| Crystal | Space group | Functional | Result |
|---|---|---|---|
| ordered Ba0.75Sr0.25 | #187 | r²SCAN | nearest neighbours (Ba–Sr) 4.44 Å; nearest neighbours (Ba–Ba) 4.50 Å |
| LiLaMg11 | #12 | r²SCAN | nearest neighbours (Li–Mg) 2.89 Å; nearest neighbours (Mg–Mg) 2.89 Å; nearest neighbours (La–Mg) 3.64 Å |
| CsCu2H3 | #63 | r²SCAN | nearest neighbours (Cu–H) 1.67 Å; nearest neighbours (Cs–H) 3.31 Å |
| Hf4BiSbP2 | #187 | r²SCAN | nearest neighbours (Hf–P) 2.57 Å; nearest neighbours (Hf–Sb) 2.93 Å; nearest neighbours (Hf–Bi) 3.00 Å |
| Cs2KHgBr5 | #36 | r2SCAN+rVV10 | nearest neighbours (Hg–Br) 2.64 Å; nearest neighbours (K–Br) 3.17 Å; nearest neighbours (Cs–Br) 3.47 Å |
| SrCuSi2 | P21/m | r²SCAN | nearest neighbours (Si–Si) 2.39 Å; nearest neighbours (Cu–Si) 2.44 Å; nearest neighbours (Sr–Cu) 3.15 Å |
| TiNbCrMn | #216 | r²SCAN | nearest neighbours (Nb–Cr) 2.65 Å; nearest neighbours (Nb–Mn) 2.65 Å; nearest neighbours (Ti–Cr) 2.65 Å |
| NiGeP | #14 | r²SCAN | nearest neighbours (Ni–P) 2.24 Å; nearest neighbours (Ge–P) 2.37 Å |
| C12H14Br2N2O4Zn | P-1 | r2SCAN+rVV10 | nearest neighbours (H–C) 1.08 Å; nearest neighbours (C–O) 1.33 Å; nearest neighbours (N–O) 1.34 Å; nearest neighbours (Zn–O) 1.98 Å; nearest neighbours (Zn–Br) 2.34 Å |
| Au14GaGe | Amm2 | r²SCAN | nearest neighbours (Au–Ga) 2.83 Å; nearest neighbours (Au–Ge) 2.84 Å; nearest neighbours (Au–Au) 2.88 Å |
| TaFe2Pt9 | #123 | r²SCAN | nearest neighbours (Fe–Pt) 2.70 Å; nearest neighbours (Pt–Pt) 2.76 Å; nearest neighbours (Ta–Pt) 2.77 Å |
| Cs3ScTa2O8 | #164 | r²SCAN | nearest neighbours (Ta–O) 1.81 Å; nearest neighbours (Sc–O) 2.13 Å; nearest neighbours (Cs–O) 2.84 Å |
| Ra2CrPaO6 | Fm-3m | r2SCAN+U | nearest neighbours (Cr–O) 2.04 Å; nearest neighbours (Pa–O) 2.18 Å; nearest neighbours (Ra–O) 2.99 Å |
| Lu2CoGa3 | #164 | r²SCAN | nearest neighbours (Co–Co) 2.40 Å; nearest neighbours (Co–Ga) 2.41 Å; nearest neighbours (Lu–Co) 2.83 Å; nearest neighbours (Lu–Ga) 2.89 Å |
| LaPdSbO6 | #163 | r²SCAN | nearest neighbours (Sb–O) 1.99 Å; nearest neighbours (Pd–O) 2.00 Å; nearest neighbours (La–O) 2.44 Å |
| ScZr2Mn9 | #5 | r²SCAN | nearest neighbours (Mn–Mn) 2.51 Å; nearest neighbours (Zr–Mn) 2.93 Å; nearest neighbours (Sc–Mn) 2.95 Å |
| Zr6SiBi2 | #189 | r²SCAN | nearest neighbours (Zr–Si) 2.69 Å; nearest neighbours (Zr–Bi) 2.99 Å |
| TaMnRuPt | #47 | r²SCAN | nearest neighbours (Mn–Pt) 2.68 Å; nearest neighbours (Ta–Ru) 2.68 Å |
| SrAu | #11 | r²SCAN | nearest neighbours (Au–Au) 2.96 Å; nearest neighbours (Sr–Au) 3.26 Å |
| Ca3In2Ga4 | #156 | r²SCAN | nearest neighbours (Ga–Ga) 2.75 Å; nearest neighbours (In–Ga) 2.77 Å; nearest neighbours (In–In) 2.80 Å; nearest neighbours (Ca–Ga) 3.02 Å |
| ordered Zr0.5Ti0.5N | #141 | r²SCAN | nearest neighbours (Ti–N) 2.15 Å; nearest neighbours (Zr–N) 2.22 Å |
| TlCuHg2F8 | #2 | r2SCAN+U | nearest neighbours (Cu–F) 1.90 Å; nearest neighbours (Hg–F) 2.26 Å; nearest neighbours (Tl–F) 2.31 Å |
| NiScF5 | #15 | r2SCAN+U | nearest neighbours (Ni–F) 1.96 Å; nearest neighbours (Sc–F) 1.96 Å |
| NpBrClF | #160 | r2SCAN+rVV10 | nearest neighbours (Np–F) 2.38 Å; nearest neighbours (Np–Cl) 2.94 Å; nearest neighbours (Br–F) 3.08 Å |